Simulation summary

vitreous Zr2Al2O7, reaction Zr-O + H2O → Zr-OH + H-O of one molecule with one Zr-O bond, in the product formed at one 2.23 Å bond chosen for its low-lying saddle point, between the attacked Zr (bonded to 7 O) and the leaving O (bonded to 3 Zr, at 87° and 146° to the bond) by r2SCAN+rVV10 (remark: a learned potential made the glass; other bonds change too; the molecule falls apart with no barrier) => Bader charge of the attacked Zr 2.62 e, Bader charge of the leaving O -1.34 e, Bader charge of the molecule's O -1.39 e, Bader charge of the transferred H 0.64 e